Computed values

Within GGA-PBEsol, molybdenum (space group Im-3m) is found to have an electron MFP at 300 K of 12.71 nm.

cubic zirconium nitride was studied in GGA-PBEsol, where its electron MFP at 300 K equals 6.085 nm.

Within GGA-PBEsol, YCu (space group Pm-3m) is found to have an electron MFP at 300 K of 6.685 nm.

Within r²SCAN, L12 ScIn3 is found to have an electron MFP at 300 K of 8.465 nm.

CsCl-type SrCd (strained +3.38% in shear between [001] and [110]) was studied in GGA-PBEsol, where its electron MFP at 300 K equals 7.895 nm.

AlB2-type lutetium diboride (space group P6/mmm) was studied in GGA-PBEsol, where its electron MFP at 300 K equals 11.72 nm.

fcc Ca (space group Fm-3m) was studied in GGA-PBEsol, where its electron MFP at 300 K equals 16.06 nm.

AlB2-type TaB2 (space group P6/mmm) was studied in GGA-PBEsol, where its electron MFP at 300 K equals 6.642 nm.

C15 ZrZn2 (space group Fd-3m) was studied in GGA-PBEsol, where its electron MFP at 300 K equals 1.776 nm.

HfTiN2 (space group P4/mmm) ((1,1) superlattice) was studied in GGA-PBEsol, where its electron MFP at 300 K equals 3.581 nm.

WNbMo2 (space group Fm-3m) (using the TaNbMo2 cell parameters) was studied in GGA-PBEsol, where its electron MFP at 300 K equals 15.77 nm.

cubic Laves phase LaIr2 was studied in r²SCAN, where its electron MFP at 300 K equals 6.698 nm.

Within GGA-PBEsol, rock-salt lutetium monosulfide is found to have an electron MFP at 300 K of 4.494 nm.

Within GGA-PBEsol, rock-salt YS (space group Fm-3m) (+1.6% biaxial strain in the (001) plane) is found to have an electron MFP at 300 K of 4.319 nm.